DFT results

an adlayer of CN on Si-terminated hexagonal MoSi2(10-11), 1.07 nm² cell | rev-vdW-DF2 (remark: the surface itself rearranges; at best metastable in rev-vdW-DF2; lies above a mixture of thinner and denser layers in rev-vdW-DF2; may be far too high, as forms that rebuild the surface were set aside) | work function Φ at 9.4 nm⁻² 7.42 eV | average Bader charge per adsorbate at a coverage of 9.4 nm⁻² -1.41 e | work function Φ at 11.2 nm⁻² 8.06 eV | average Bader charge per adsorbate at a coverage of 11.2 nm⁻² -1.33 e
gas-phase reaction SnI4 + HF → SnFI3 + HI | transition-state theory on CCSD(T)//PBE0-D3(BJ) (remark: not checked against measurements; the barrier from the reactants' complex may be much higher) | log10 of the reaction frequency per molecule (s⁻¹) in 100 Pa of co-reactant at 200 °C -7.6 | log10 of the reaction frequency per molecule (s⁻¹) in 100 Pa of co-reactant at 300 °C -5.6 | log10 of the reaction frequency per molecule (s⁻¹) in 100 Pa of co-reactant at 400 °C -4.3
abstraction reaction AlF₃ + H → AlF₂ + HF in the gas phase | ωB97X-D3(BJ) | Hirshfeld atomic charge of aluminum in product 1 0.60 e | length of the newly formed H–F bond in the second product 0.93 Å | Mayer bond order of the second product's new hydrogen–fluorine bond 0.97
an adatom of Co on free-standing monolayer h-BN | r2SCAN+rVV10 (remark: such values missed their lab check) | (+/0) thermodynamic transition level above the valence band edge 1.15 eV | defect level ε(+1/0) with respect to the vacuum level -4.89 eV | (0/-) thermodynamic transition level above the valence band edge 4.43 eV | defect level ε(0/-1) with respect to the vacuum level -1.61 eV